Calculations on scission of a ring bond in cyclo[CCCHCH(O)CH]*, yielding CHCCCHCHO*, on Rh(100) with harmonic transition-state theory on rev-vdW-DF2 (remark: this method missed its lab check on barriers) yield a decadic logarithm of the forward rate coefficient in s⁻¹ at 200 °C of 2.4, a decadic logarithm of the forward rate coefficient in s⁻¹ at 300 °C of 4.4, a decadic logarithm of the forward rate coefficient in s⁻¹ at 400 °C of 5.9 and a log10 of the reverse rate constant in s⁻¹ at 300 °C of -2.8.

Calculations on the recoil ejection of Cl from the surface of hydroxylated α-Al2O3(0001), with 15.3 bridging OH per nm², then modified (OH replaced by Cl: 0.7 per nm²) (chlorine at the very top of the slab, attached through 1 Cl–Al bond, recoiling perpendicularly outward, 0 K, 1.37 nm² cell) with r²SCAN yield a Cl–Al distance (bond to the surface, before recoil) of 2.44 angstrom, a pre-kick Bader charge of the kicked Cl of -0.82 e and a mean partial charge from Bader analysis on the aluminum attached to it before momentum transfer of 2.49 e.

Calculations on the reaction Ru(dmpd)2* → Ru(CH3C(CH)CHC(CH2)CH3)(dmpd)* + H* on Ru(0001) (dmpd: 2,4-dimethylpentadienyl) with RPBE//rev-vdW-DF2 (remark: the reactant is unbound in this method, so this means little) yield a barrier height from the adsorbed reactant to the transition state of 0.35 eV.

Calculations on Hf single atom + V_Se(top) + V_Se(bottom), nearest pair, in free-standing 1T-HfSe$_{2}$ monolayer with rev-vdW-DF2 on r2SCAN+rVV10 geometries (remark: the same calculation in r2SCAN+rVV10 missed its lab check; the empty opening is metastable) yield an E$_{ads}$ at the most favorable site, referenced to the isolated atom, positive for binding of 5.05 eV, a saddle-point energy for permeation relative to the free atom of -3.90 eV, a most favorable site energy, adatom on the perfect sheet as reference of -0.37 eV and an energy change from an adatom on the pristine sheet to the transition state for crossing the sheet of 0.78 eV.

With r2SCAN on r2SCAN+rVV10 geometries, we obtain for a Cl atom (in Cl2Hf; bonded to Hf, and to 2 Ti of the surface; one of 2 alike) of reacted HfCl4 (split into Cl2Hf (on Ti) and 2 × Cl (on Ti)) on Ti(0001) (clean surface) (coverage = 0.84/nm2) (remark: other products may be lower) a ground-state Bader charge of Cl of -0.80 e, a Bader charge of Cl with the core hole (hole charge included) of -0.19 e, a screening electrons gained by the adsorbate with the core hole (Bader count, which overstates charge transfer) of 0.70 and a range of initial-state Cl 2p3/2 core-level shifts among like atoms (max − min) of 0.09 eV.

With rev-vdW-DF2 on r2SCAN+rVV10 geometries, we obtain for one Xe atom in non-crystalline SiO$_{2}$ of normal mass density from a bond-switching simulation (at one cell's bottleneck, in a ring of 8 Si and 8 O atoms, centred 2.06 Å from the nearest atom of the undisturbed glass, closest contact Xe to O 2.81 Å) (remark: not checked against measurements; the glass is a bond-switching model) an E$_{TS}$ − E$_{gas}$ for permeation (TS: highest point of the easiest path through the glass, gas: free-gas reference state) of 2.48 eV and a percolation barrier for diffusion through the glass, measured from the deepest site of 2.64 eV.

Calculations on a surface Hf atom (bonded to 6 O, and to N of the adsorbate; 0.6 Å below the adsorbate-free surface's top heavy atom) beside intact adsorbed HfCp(NMe2)3 on bare monoclinic HfO2(001) (coverage 0.95 per nm²) with r2SCAN ΔSCF on r2SCAN+rVV10 geometries (remark: its lab check passed, but had no case like this; the surface is metastable, as it has a lower form; partly dissociated, with a bond stretched by over 18%; its calibration, in a metal, may not carry over; a bond of the surface opens; less sure for a transition metal in a compound) yield a Hf 4f7/2 binding energy (referenced to the vacuum level of the adsorbate-free surface, calibrated to one measured line) of 21.90 eV.

Calculations on a parallel bilayer of GaSe-type AlSe sliding from AbbA BccB to AbbA CaaC stacking (sites labeled bottom to top, uppercase for anions and lowercase for cations) with LDA (remark: not checked against measurements) yield a formation energy of a shear domain wall within the FK model of 0.621 eV/nm, a tensile domain wall energy (Frenkel-Kontorova model) of 1.012 eV/nm and a domain wall width w$_{tensile}$ (FK model) of 7.30 nm.

With r2SCAN on r2SCAN+rVV10 geometries, we obtain for a surface N atom (bonded to H and 3 Ti, and to Ti of the adsorbate; donating an H bond to I; 0.1 Å above the adsorbate-free surface's top heavy atom; one of 2 alike) beside the adsorbed product of the step N-H* + TiI4 → N-TiI3* + HI on TiN(111), with a full layer of NH in the places of the next N (coverage 1.08 per nm²) (remark: an idealized termination; the product may have lower forms) a ground-state Bader charge of N of -1.59 e and a Bader charge of N with the core hole (hole charge included) of -1.42 e.

Calculations on a Si atom (bonded to 2 O at 1.62 to 1.63 Å and 2 C at 1.79 to 1.89 Å; 2.4 Å from the defect's centre; 0.1 Å into the amorphous SiO2 from the interface) at N on C's site with added H (charge 0; 2.1 Å into the 4H-SiC from the interface) in a stack of 4H-SiC(11$\bar{2}$0)/SiO$_{2}$ interface structure with PBEsol ΔSCF on HSE06 geometries (remark: atoms' shifts narrowly missed their lab check; one small model of the interface; the frozen core made Si's shifts 12% too large in test molecules) yield a ΔE$_{B}$(Si 2p) relative to the same atom in the defect-free system of 0.38 eV, a Si 2p initial-state shift referenced to the same atom without the defect of 0.08 eV and a final-state (screening) contribution to the Si 2p binding energy shift relative to the same atom in the defect-free structure of 0.30 eV.

Calculations on silicon substituting for yttrium adjacent to a hydrogen interstitial defect in cubic O$_{3}$Y$_{2}$ (charge 0, on the Y site with 6 O at 2.28 Å, atom: O with 1 Si at 1.68 Å and 3 Y at 2.40 to 2.55 Å, 1.7 Å from the defect) with PBEsol ΔSCF on r2SCAN geometries (remark: such values missed their lab check) yield an O 1s core-level shift relative to the perfect crystal of 1.23 eV.

With HSE06-D3(BJ)//r2SCAN+rVV10, we obtain for the reaction F* + H* → HF(g) (recombinative desorption) at two top atoms that face each other across a trough (Ge-F and Ge-H) on Ge(110) surface with all other surface sites capped by H (A = 1.36 nm² per surface cell) (remark: r2SCAN+rVV10 missed its lab check on barriers; no saddle was found) a reaction barrier of 1.99 eV.